{"formula": "bromine-modified germanium (100) (starting surface: clean, p(2×2) asymmetric dimers, amount added: 12.5 atoms/nm²)", "case": "recoil ejection of GeBr2 from the surface, 1.28 nm² cell, 0 K, one simulation of a 3.29 eV kick along the outward normal to the whole GeBr2 unit, which is anchored by 2 Ge-Ge bonds and whose Ge sits 1.57 Å below the top atom", "xc": "r²SCAN molecular dynamics", "E_kin,⊥(GeBr2) at t = 33.32 fs [eV]": 2.67, "E_kin,⊥(GeBr2) at t = 68.79 fs [eV]": 1.78, "E_kin,⊥(GeBr2) at t = 116.79 fs [eV]": 0.99, "E_kin,⊥(GeBr2) at t = 176.79 fs [eV]": 0.71, "E_kin,⊥(GeBr2) at t = 248.79 fs [eV]": 0.55, "E_kin,⊥(GeBr2) at t = 326.79 fs [eV]": 0.46}